We ran r²SCAN+U shifted to the HSE06 gap on Ni2ScTaO6 (space group R3) and found that its threshold energy for direct absorption of 1 per micrometer is 4.93 eV, its calculated absorption onset relative to the band gap is 0.24 eV, its threshold energy for direct absorption of 10 per micrometer is 5.18 eV, its direct optical absorption coefficient α at λ = 589 nm is 0.00 per μm and its limiting efficiency of a 0.5-micrometre-thick solar cell based on the direct absorption spectrum is 0.0 %. When ordered KNa0.5Li0.5Se (space group Ibam) is calculated with r²SCAN+rVV10 shifted to the HSE06 gap, the threshold energy for direct absorption of 1 per micrometer is 3.36 eV, the calculated absorption onset relative to the band gap is 0.05 eV, the threshold energy for direct absorption of 10 per micrometer is 4.22 eV, the direct optical absorption coefficient α at λ = 589 nm is 0.00 per μm and the limiting efficiency of a 0.5-micrometre-thick solar cell based on the direct absorption spectrum is 1.9 %. We ran r²SCAN+rVV10 shifted to the HSE06 gap on Y2NBr3 (space group C2/m) and found that its threshold energy for direct absorption of 1 per micrometer is 3.30 eV, its calculated absorption onset relative to the band gap is 0.48 eV, its threshold energy for direct absorption of 10 per micrometer is 4.90 eV, its direct optical absorption coefficient α at λ = 589 nm is 0.00 per μm and its limiting efficiency of a 0.5-micrometre-thick solar cell based on the direct absorption spectrum is 1.5 %. We ran r²SCAN shifted to the HSE06 gap on samarium molybdate (space group C2/c) (remark: 4f levels left out) and found that its threshold energy for direct absorption of 1 per micrometer is 4.90 eV, its calculated absorption onset relative to the band gap is 0.12 eV, its threshold energy for direct absorption of 10 per micrometer is 5.04 eV, its direct optical absorption coefficient α at λ = 589 nm is 0.00 per μm and its limiting efficiency of a 0.5-micrometre-thick solar cell based on the direct absorption spectrum is 0.0 %. We ran r²SCAN shifted to the HSE06 gap on rhombohedral europium oxyfluoride and found that its threshold energy for direct absorption of 1 per micrometer is 3.52 eV, its calculated absorption onset relative to the band gap is 0.21 eV, its threshold energy for direct absorption of 10 per micrometer is 3.76 eV, its direct optical absorption coefficient α at λ = 589 nm is 0.00 per μm and its limiting efficiency of a 0.5-micrometre-thick solar cell based on the direct absorption spectrum is 1.1 %. We ran r²SCAN+rVV10 shifted to the HSE06 gap on C21H14O5 (space group P-1) and found that its threshold energy for direct absorption of 1 per micrometer is 3.23 eV, its calculated absorption onset relative to the band gap is 0.17 eV, its threshold energy for direct absorption of 10 per micrometer is 3.58 eV, its direct optical absorption coefficient α at λ = 589 nm is 0.00 per μm and its limiting efficiency of a 0.5-micrometre-thick solar cell based on the direct absorption spectrum is 2.5 %. When C2H6Zn (space group P21/c) is calculated with r²SCAN+rVV10 shifted to the HSE06 gap, the threshold energy for direct absorption of 1 per micrometer is 5.68 eV, the calculated absorption onset relative to the band gap is 0.21 eV, the threshold energy for direct absorption of 10 per micrometer is 5.88 eV, the direct optical absorption coefficient α at λ = 589 nm is 0.00 per μm and the limiting efficiency of a 0.5-micrometre-thick solar cell based on the direct absorption spectrum is 0.0 %. We ran r²SCAN+U shifted to the HSE06 gap on VPO4 (space group Pnma) and found that its threshold energy for direct absorption of 1 per micrometer is 3.21 eV, its calculated absorption onset relative to the band gap is 0.12 eV, its threshold energy for direct absorption of 10 per micrometer is 3.81 eV, its direct optical absorption coefficient α at λ = 589 nm is 0.00 per μm and its limiting efficiency of a 0.5-micrometre-thick solar cell based on the direct absorption spectrum is 2.6 %. When C15H17N3O4 (space group P-1) is calculated with r²SCAN+rVV10 shifted to the HSE06 gap, the threshold energy for direct absorption of 1 per micrometer is 3.61 eV, the calculated absorption onset relative to the band gap is 0.09 eV, the threshold energy for direct absorption of 10 per micrometer is 3.87 eV, the direct optical absorption coefficient α at λ = 589 nm is 0.00 per μm and the limiting efficiency of a 0.5-micrometre-thick solar cell based on the direct absorption spectrum is 0.8 %. When CsMgAlH6 (space group Imma) is calculated with r²SCAN shifted to the HSE06 gap, the threshold energy for direct absorption of 1 per micrometer is 5.17 eV, the calculated absorption onset relative to the band gap is 0.54 eV, the threshold energy for direct absorption of 10 per micrometer is 5.25 eV, the direct optical absorption coefficient α at λ = 589 nm is 0.00 per μm and the limiting efficiency of a 0.5-micrometre-thick solar cell based on the direct absorption spectrum is 0.0 %. We ran r²SCAN+rVV10 shifted to the HSE06 gap on CsCa2Br5 (space group Immm) and found that its threshold energy for direct absorption of 1 per micrometer is 5.72 eV, its calculated absorption onset relative to the band gap is 0.52 eV, its threshold energy for direct absorption of 10 per micrometer is 5.97 eV, its direct optical absorption coefficient α at λ = 589 nm is 0.00 per μm and its limiting efficiency of a 0.5-micrometre-thick solar cell based on the direct absorption spectrum is 0.0 %. When CsFeF4 (space group Pmma) is calculated with r²SCAN+U shifted to the HSE06 gap, the threshold energy for direct absorption of 1 per micrometer is 5.09 eV, the calculated absorption onset relative to the band gap is 0.21 eV, the threshold energy for direct absorption of 10 per micrometer is 5.72 eV, the direct optical absorption coefficient α at λ = 589 nm is 0.00 per μm and the limiting efficiency of a 0.5-micrometre-thick solar cell based on the direct absorption spectrum is 0.0 %. We ran r²SCAN+U+rVV10 shifted to the HSE06 gap on MnFe2Cl8 (space group C2/m) and found that its threshold energy for direct absorption of 1 per micrometer is 2.95 eV, its calculated absorption onset relative to the band gap is 0.05 eV, its threshold energy for direct absorption of 10 per micrometer is 3.14 eV, its direct optical absorption coefficient α at λ = 589 nm is 0.00 per μm and its limiting efficiency of a 0.5-micrometre-thick solar cell based on the direct absorption spectrum is 5.2 %. We ran r²SCAN shifted to the HSE06 gap on TlPr(SO4)2 (space group R-3) (remark: 4f levels left out) and found that its threshold energy for direct absorption of 1 per micrometer is 6.74 eV, its calculated absorption onset relative to the band gap is 0.18 eV, its threshold energy for direct absorption of 10 per micrometer is 6.94 eV, its direct optical absorption coefficient α at λ = 589 nm is 0.00 per μm and its limiting efficiency of a 0.5-micrometre-thick solar cell based on the direct absorption spectrum is 0.0 %. When gadolinium oxyhydroxide (space group P21/m) is calculated with r²SCAN shifted to the HSE06 gap, the threshold energy for direct absorption of 1 per micrometer is 5.97 eV, the calculated absorption onset relative to the band gap is 0.47 eV, the threshold energy for direct absorption of 10 per micrometer is 6.20 eV, the direct optical absorption coefficient α at λ = 589 nm is 0.00 per μm and the limiting efficiency of a 0.5-micrometre-thick solar cell based on the direct absorption spectrum is 0.0 %. When rubidium metatitanate (space group Cmcm) is calculated with r²SCAN shifted to the HSE06 gap, the threshold energy for direct absorption of 1 per micrometer is 5.26 eV, the calculated absorption onset relative to the band gap is 0.02 eV, the threshold energy for direct absorption of 10 per micrometer is 5.45 eV, the direct optical absorption coefficient α at λ = 589 nm is 0.00 per μm and the limiting efficiency of a 0.5-micrometre-thick solar cell based on the direct absorption spectrum is 0.0 %.